Within DFT (r2SCAN), Zr2RhIr3Zn2 (Pn-3m) is found to have a net magnetic moment μ of 0.00 μB per atom.
Within DFT (r2SCAN), LuScO3 (P63cm) is found to have a net magnetic moment μ of 0.00 μB per atom.
Within r2SCAN+rVV10, V2MoO8 (Cmm2) is found to have a net magnetic moment μ of 0.00 μB per atom.
Cs4BeBi2 (R-3m) was studied in r2SCAN+rVV10, where its net magnetic moment μ equals 0.00 μB per atom.
orthorhombic Cs2MoO4 was studied in r2SCAN+U, where its net magnetic moment μ equals 0.00 μB per atom.
Within DFT (r2SCAN), Be3Sn2P4Se (F222) is found to have a net magnetic moment μ of 0.00 μB per atom.
Within DFT (r2SCAN), Cu2ZnSiTeSe3 (Cm) is found to have a net magnetic moment μ of 0.00 μB per atom.
LaAl3Si3 (R-3) was studied in HSEsol, where its net magnetic moment μ equals 0.00 μB per atom.
Within DFT (r2SCAN), La3Lu5Pd4 (Pmm2) (remark: the magnetic order is undecided) is found to have a net magnetic moment μ of 0.05 μB per atom.
Ru3OsGa4Al4 (P4mm) was studied in DFT (r2SCAN), where its net magnetic moment μ equals 0.00 μB per atom.
Ga4As2O11 (P21/c) was studied in DFT (r2SCAN), where its net magnetic moment μ equals 0.00 μB per atom.
LiPtCu6 (Fm-3m) was studied in DFT (r2SCAN), where its net magnetic moment μ equals 0.00 μB per atom.